First-principles data

| Formula | Method | Result |
|---|---|---|
| antimonene on WSi2N4 | r²SCAN+rVV10 with HSE06 band edges | Ec(antimonene) - Ec(WSi2N4) -0.398 eV |
| 2D heterostructure BiOCl/MgPSe3 | r²SCAN+rVV10 with HSE06 band edges | Ec(BiOCl) - Ec(MgPSe3) -1.14 eV |
| 2D heterostructure WSe2/InSe | r²SCAN+rVV10 with HSE06 band edges | Ec(WSe2) - Ec(InSe) 0.521 eV |
| 2D heterostructure InOBr/antimonene | r²SCAN+rVV10 with HSE06 band edges | Ec(InOBr) - Ec(antimonene) -0.796 eV |
| 2D heterostructure HfSe3/In2Se3-tet | r²SCAN+rVV10 with HSE06 band edges | Ec(HfSe3) - Ec(In2Se3-tet) -0.636 eV |
| ZrNI on Mo0.25W0.75Se2 | r²SCAN+rVV10 with HSE06 band edges | Ec(ZrNI) - Ec(Mo0.25W0.75Se2) -0.630 eV |
| 2D heterostructure MoTeSe/PtTe2 | r²SCAN+rVV10 with HSE06 band edges | Ec(MoTeSe) - Ec(PtTe2) -0.175 eV |
| 2D heterostructure PtTeS/HfSSe | r²SCAN+rVV10 with HSE06 band edges | Ec(PtTeS) - Ec(HfSSe) -0.426 eV |
| WSi2N4 on InSe | r²SCAN+rVV10 with HSE06 band edges | Ec(WSi2N4) - Ec(InSe) 1.09 eV |
| 2D heterostructure MgI2/Mo0.5W0.5S2 | r²SCAN+rVV10 with HSE06 band edges | Ec(MgI2) - Ec(Mo0.5W0.5S2) 1.50 eV |
| 2D heterostructure CdI2/PtTeSe | r²SCAN+rVV10 with HSE06 band edges | Ec(CdI2) - Ec(PtTeSe) 0.920 eV |
| 2D heterostructure WSeS/MoSSe | r²SCAN+rVV10 with HSE06 band edges | Ec(WSeS) - Ec(MoSSe) -0.330 eV |
| 2D heterostructure WTe2/PtS2 | r²SCAN+rVV10 with HSE06 band edges | Ec(WTe2) - Ec(PtS2) 0.536 eV |
| ZrNI on Sb2Te3 | r²SCAN+rVV10 with HSE06 band edges | Ec(ZrNI) - Ec(Sb2Te3) 0.214 eV |
| 2D heterostructure MoTe2/MoTeS | r²SCAN+rVV10 with HSE06 band edges | Ec(MoTe2) - Ec(MoTeS) 0.881 eV |
| 2D heterostructure WSeS/GeSe | r²SCAN+rVV10 with HSE06 band edges | Ec(WSeS) - Ec(GeSe) -0.785 eV |